{"formula": "gaseous SiH2(OSiMe3)", "case": "name: dihydrido(trimethylsiloxo)silicon", "xc": "ωB97X-D3(BJ)", "Hirshfeld atomic charge of central Si [e]": 0.29, "Hirshfeld charge q per single-atom H ligand on the central Si [e]": -0.07, "Hirshfeld charge on the trimethylsiloxo ligand [e]": -0.13, "Hirshfeld spin population on the central Si atom": 0.77, "Hirshfeld atomic spin population of each lone hydrogen atom on the central silicon": 0.06, "Hirshfeld spin population on the trimethylsiloxo ligand": 0.11}
{"formula": "aq. reaction producing SiHF2(OH) + H2 from SiH2F2 + H2O", "case": "undissociated molecules at 1 mol/L in pure water, no explicit solvent", "xc": "DLPNO-CCSD(T)/CBS//B3LYP-D4 plus ωB97M-V/SMD solvation", "remark": "checked against only a few measurements", "Δ_rG(25 °C) [kJ mol⁻¹]": -95.5}
{"formula": "surface decomposition of HCN* to CN* + H* on the Si termination of TaSi2(10-12)", "xc": "rev-vdW-DF2", "remark": "not checked against measurements; the surface itself rearranges", "ΔE_r (each adsorbed species calculated separately) [eV]": 0.40}
{"formula": "MoN(CO)2 adsorbed on Mo(110)", "xc": "rev-vdW-DF2", "shortest Mo_ads–Mo_surf distance [Å]": 2.50, "shortest C–Mo bond length between adsorbate and surface [Å]": 2.15, "shortest O–Mo bond length between adsorbate and surface [Å]": 2.11, "shortest N–Mo bond length between adsorbate and surface [Å]": 2.06, "largest Mo-C bond length inside the adsorbate [Å]": 2.33, "d_Mo–O of the adsorbed species [Å]": 2.08}